DFT results

Crystal & Symmetry & Method & Result \\
\hline
Tl$_{3}$YP$_{2}$O$_{8}$ & No. 164 & r2SCAN meta-GGA & P–O nearest-neighbor distance 1.52 Å; Y–O nearest-neighbor distance 2.24 Å; Tl–O nearest-neighbor distance 2.58 Å \\
InMg$_{2}$Sr$_{5}$ & No. 55 & r2SCAN meta-GGA & Sr–In nearest-neighbor distance 3.37 Å; Sr–Mg nearest-neighbor distance 3.63 Å \\
SrN$_{3}$Cl & No. 11 & r2SCAN meta-GGA & nearest-neighbour spacing d(N–N) 1.16 Å; Sr–N nearest-neighbor distance 2.78 Å; Sr–Cl nearest-neighbor distance 3.01 Å \\
Ga$_{2}$Zn$_{2}$MgSr & No. 164 & r2SCAN meta-GGA & Zn–Ga nearest-neighbor distance 2.53 Å; Mg–Zn nearest-neighbor distance 2.90 Å; Sr–Ga nearest-neighbor distance 3.33 Å \\
Pd$_{3}$FeAg$_{3}$O$_{8}$ & No. 12 & r2SCAN+U & Fe–O nearest-neighbor distance 2.02 Å; Pd–O nearest-neighbor distance 2.02 Å; Ag–O nearest-neighbor distance 2.03 Å \\
InPtAu$_{2}$ & No. 119 & r2SCAN meta-GGA & Au–In nearest-neighbor distance 2.89 Å; Au–Pt nearest-neighbor distance 2.89 Å \\
Ge13Sb13Te32 & P1 & r2SCAN+rVV10 & Ge–Te nearest-neighbor distance 2.69 Å; Sb–Te nearest-neighbor distance 2.77 Å \\
Mo$_{2}$MgAg$_{4}$Te$_{8}$O$_{24}$ & No. 1 & r2SCAN+U & Mo–O nearest-neighbor distance 1.71 Å; Te–O nearest-neighbor distance 1.84 Å; Mg–O nearest-neighbor distance 2.06 Å; Ag–O nearest-neighbor distance 2.21 Å \\